At the r²SCAN on HSE06 geometries level, the Al_Sn-Ta_Sn associate in cassiterite (SnO2) (charge +1, spin 1/2, about Cs symmetry, nucleus: Sn with 6 O at 2.07 to 2.08 Å, 4.6 Å from the atom with the most spin) (remark: the isotropic part lacks core polarization) shows an isotropic ¹¹⁹Sn hyperfine coupling a of 27.5 MHz and an axial ¹¹⁹Sn hyperfine coupling b (A∥ = a + 2b) of 0.57 MHz.
According to PBEsol on HSE06 geometries, the Hf_Si-Sn_Si associate in alpha-quartz SiO2 (charge +1, spin 1/2, about C1 symmetry, nucleus: Sn with 4 O at 1.90 to 2.01 Å, part of the defect, 2.01 Å from the atom with the most spin) (remark: the isotropic part lacks core polarization) has an isotropic ¹¹⁹Sn hyperfine coupling a of 408 MHz and an axial ¹¹⁹Sn hyperfine coupling b (A∥ = a + 2b) of 9.53 MHz.
According to r²SCAN on HSE06 geometries, the Mg_C-Sn_C associate in C in Fd-3m (charge +1, spin 1/2, about Cs symmetry, nucleus: Sn with 6 C at 1.97 to 2.31 Å and 1 Mg at 2.26 Å, part of the defect, 1.99 Å from the atom with the most spin) (remark: the isotropic part lacks core polarization) has an isotropic ¹¹⁹Sn hyperfine coupling a of 721 MHz and an axial ¹¹⁹Sn hyperfine coupling b (A∥ = a + 2b) of -45.3 MHz.
According to HSE, Sn on Hf's site next to interstitial Cu in monoclinic HfO2 in P21/c (charge 0, spin 1/2, about C1 symmetry, nucleus: Sn with 5 O at 2.03 to 2.21 Å and 1 Cu at 2.45 Å, part of the defect and with the most spin) (remark: this charge is never the stable one; the isotropic part lacks core polarization) has an isotropic ¹¹⁹Sn hyperfine coupling a of -20372 MHz and an axial ¹¹⁹Sn hyperfine coupling b (A∥ = a + 2b) of -129 MHz.
According to HSE, the Pt_Si-Sn_Si associate in diamond cubic Si in Fd-3m (charge +1, spin 1/2, about Cs symmetry, nucleus: Sn with 3 Si at 2.55 to 2.56 Å and 1 Pt at 2.59 Å, part of the defect, 3.92 Å from the atom with the most spin) (remark: the isotropic part lacks core polarization) has an isotropic ¹¹⁹Sn hyperfine coupling a of 105 MHz and an axial ¹¹⁹Sn hyperfine coupling b (A∥ = a + 2b) of -5.91 MHz.